DFT results

| crystal | space group | system | theory | remark | surface energy [J/m2] |
|---|---|---|---|---|---|
| SnCdEu | P6$_{3}$mc, No. 186 | (10$\bar{1}$0) surface plane, 12.7 Å slab | HISS | doubtful: it includes the strain energy of another functional's geometry | 1.14 |
| Nb$_{2}$Ca$_{2}$O$_{7}$ | C2/m, No. 12 | (1 1 0) surface plane, 10.9 Å slab | DFT-HSE06 | - | 0.69 |
| PbCaBa | P4/nmm, No. 129 | (0 0 1) surface plane, 8.4 Å slab | DFT (LDA) | - | 0.42 |
| InGa2N2As | Imm2 | (010) surface, 5.4 Å film | MACE-MPA-0 (machine-learned potential) | - | 0.66 |
| ordered BaSe$_{0.5}$Te$_{0.5}$ | Pmmn, No. 59 | (0 1 0) surface plane, 10.2 Å slab | SevenNet-l3i5+D3(BJ) (machine-learned potential) | - | 0.38 |
| Pt$_{7}$Mg$_{3}$ | C2/m, No. 12 | (1 0 0) surface plane, 13.9 Å slab | DFT-PBEsol | - | 1.63 |
| La3Y2 | R-3m | (0001) surface, 14.6 Å film | r2SCAN+SOC | - | 0.72 |
| CoPt2 | P-62m | (10-10) surface, 6.3 Å film | MACE-MPA-0 (machine-learned potential) | - | 1.81 |
| Cu$_{4}$La$_{3}$P$_{4}$O$_{2}$ | I4/mmm, No. 139 | (1 0 1) surface plane, 11.8 Å slab | N12 | doubtful: it includes the strain energy of another functional's geometry | 1.07 |
| TiNiSi | P-62m | (10-10) surface, 10.5 Å film | HISS | doubtful: it includes the strain energy of another functional's geometry | 2.86 |
| Ni$_{2}$Zr$_{2}$Sb | P4/mbm, No. 127 | (1 0 0) surface plane, 10.2 Å slab | DFT-HSE06 | doubtful: it includes the strain energy of another functional's geometry | 1.78 |
| Pt$_{5}$Co | P$\bar{6}$2m, No. 189 | (10$\bar{1}$0) surface plane, 16.4 Å slab | PET-OMat-S (machine-learned potential) | - | 2.01 |